Compound; System; Functional; Remark; Film thickness from the topmost atom of the uncoated substrate to the topmost atom of the monolayer, ignoring hydrogen [Å]
bare W(110) substrate; ordered monolayer of the phosphonic acid C6H7O3P (R-PO(OH)2 → RPO3* + H2, R = phenyl), 4.72 molecules per nm², 2 per cell; rev-vdW-DF2; this kind of calculation missed its lab check; 7.2
bare Ag(111); ordered monolayer of the thiol C8H18S (R-SH → RS* + ½ H2, R = octyl), 5.56 molecules per nm², 2 per cell; rev-vdW-DF2; "this kind of calculation missed its lab check; without the metal adatoms that real thiolates bind"; 12.0
α-cristobalite SiO2(101) with 4.9 single silanols per nm²; ordered monolayer of the silanetriol C10H7F17O3Si (O-H* + R-Si(OH)3 → O-Si(OH)2R* + H2O, R = 1H,1H,2H,2H-perfluorodecyl), 2.45 molecules per nm², 1 per cell; rev-vdW-DF2; "this kind of calculation missed its lab check; the silanes aren't cross-linked"; 10.5
bare Co(0001) substrate; ordered monolayer of the thiol C8H18S (R-SH → RS* + ½ H2, R = octyl), 4.76 molecules per nm², 1 per cell; rev-vdW-DF2; this kind of calculation missed its lab check; 10.1
β-Si₃N₄(0001) (6.0 OH/nm², 6.0 NH/nm²); ordered monolayer of the aminosilane C6H17NSi (O-H* + R-SiMe2(NMe2) → O-SiMe2R* + HNMe2, R = ethyl), 2 molecules per nm², 1 per cell; rev-vdW-DF2; this kind of calculation missed its lab check; 3.5
bare Cu(111) substrate; ordered monolayer of the carboxylic acid C13H23F3O2 (R-COOH → RCOO* + ½ H2, R = 12,12,12-trifluorododecyl), 3.64 molecules per nm², 1 per cell; rev-vdW-DF2; this kind of calculation missed its lab check; 14.3
adsorbate-free anatase TiO₂(101); ordered monolayer of the carboxylic acid C9H18O2 (R-COOH → RCOO* + H*, R = octyl, H* on a surface anion), 3.45 molecules per nm², 2 per cell; rev-vdW-DF2; "this kind of calculation missed its lab check; protons moved, so the layer isn't quite the equation's product"; 8.3
bare Ir(111) substrate; ordered monolayer of the thiol C12H26S (R-SH → RS* + ½ H2, R = dodecyl), 5.24 molecules per nm², 1 per cell; rev-vdW-DF2; this kind of calculation missed its lab check; 17.3